According to PET-OMat-S (machine-learned potential), CaCuSiGe₂ (#107) has a modulus of rigidity (Hill average) of 19.82 GPa, a Young's modulus (Voigt–Reuss–Hill average) of 54.37 GPa, a C11 of 82.69 GPa, a C12 of 74.20 GPa, a C13 of 52.76 GPa and a C33 of 110.6 GPa.
According to GGA-PBEsol, V2WC2 (R3m) has a volume of 10.4 Å³ per atom.
According to GGA-PBEsol, Cs₂KNb₃O₉ (#156) has a largest normal-mode wavenumber at the simulation cell's Brillouin-zone center of 826.7 cm^-1.
At the HISS level, VTl₂F₄ (#139) (biaxially strained by +1.6% in the (001) plane) shows a calculated electronic band gap of 2.20 eV.